{"formula": "4H-silicon carbide", "case": "V(C), 4H polytype, charge -1, spin 1/2, on the quasi-cubic site of C, about Cs symmetry, nucleus: C with 4 Si at 1.86 to 1.89 Å, 3.73 Å from the atom with the most spin, mean of 2 alike", "xc": "HSE06", "isotropic ¹³C hyperfine coupling a [MHz]": 2.18, "axial ¹³C hyperfine coupling b (A∥ = a + 2b) [MHz]": 1.03, "net spin on the atom (in its Voronoi cell) [electrons]": 0.009, "net p spin on the atom (in its PAW sphere) [electrons]": 0.005}